First-principles data

HSE06+SOC run on In0.0625Al0.1875Ga0.75N/Al0.0625Ga0.9375N on GaN(0001) (remark: this method failed a lab check: barrier for holes) finished: VBM of In0.0625Al0.1875Ga0.75N relative to Al0.0625Ga0.9375N = -0.00210 eV
r2SCAN+rVV10 with HSE06 band edges run on Fm-3m YSb(100) on P63/mmc BaAgP(10-10) (remark: this method failed a lab check: a barrier's change between two metals on one substrate) finished: φBn = 0.808 eV, φBp = -0.0732 eV
r2SCAN+rVV10 run on monoclinic Pt5Se4(001)/orthorhombic Ta5B6(010) junction finished: minimum distance across the interface d_min = 2.02 Å
r2SCAN with HSE06 band edges run on Zr on InGaP2(110) (remark: this method failed a lab check: a barrier's change between two contacts on one III–V crystal; this method failed a lab check: a barrier's change between two nitrides or other such compounds on Si or Ge) finished: φBn = 0.861 eV, φBp = 0.873 eV
r2SCAN+rVV10 run on Ni(111) on YOF(0001) (rhombohedral oxyfluoride type) finished: interlayer distance at the interface = 2.24 Å
r2SCAN+rVV10 run on orthorhombic BaTiO3(010)/tetragonal CuBSe2(101) junction finished: work of interfacial separation = 1.01 J m-2, minimum distance across the interface d_min = 1.33 Å, dipole-induced potential shift at the interface = -1.46 eV
HSE06+SOC run on Al0.8125Ga0.1875P/AlAs0.625P0.375 on Al0.8125Ga0.1875P(001) finished: CBM of AlAs0.625P0.375 relative to Al0.8125Ga0.1875P = -0.0508 eV, VBM of Al0.8125Ga0.1875P relative to AlAs0.625P0.375 = -0.382 eV, calculated Eg(Al0.8125Ga0.1875P) = 2.24 eV, calculated Eg(AlAs0.625P0.375) = 1.81 eV
r2SCAN+rVV10 with HSE06 band edges run on Ag(001) on BeAl2O4(100) (olivine type) finished: φBn = 5.32 eV
r2SCAN+rVV10 run on hexagonal Re(10-11)/cubic GaP(110) junction (remark: this method failed a lab check: work of separation) finished: work of interfacial separation = 3.56 J m-2
r2SCAN+rVV10 run on Pnma TiSi(110) on P21/m Zn3Mo2O9(001) finished: minimum distance across the interface d_min = 1.69 Å, dipole-induced potential shift at the interface = -0.272 eV
HSE06 with r2SCAN's spin-orbit shift run on monolayer Mg(OH)2 stacked on monolayer SnSb2Te4 finished: calculated Eg(SnSb2Te4) = 0.585 eV, calculated Eg(Mg(OH)2) = 4.69 eV
r2SCAN+rVV10 with HSE06 band edges run on film of trigonal PtSe2(0001) on rhombohedral NaInSe2(11-20) (remark: this method failed a lab check: a barrier's change between two metals on one substrate) finished: φBn = 0.698 eV, φBp = 1.08 eV